Simulation summary

At the rev-vdW-DF2 level, Mn(C₉H₉S)(CO)₃ in the solid state (molecular crystal, space group P21/m, 2 formula units per primitive cell) shows an average manganese–carbon bond length of 2.030 Å, a shortest intermolecular C···H distance of 2.82 Å, a shortest intermolecular O···H distance of 2.58 Å, a shortest intermolecular S···H distance of 2.98 Å and a shortest intermolecular Mn···O distance of 4.22 Å.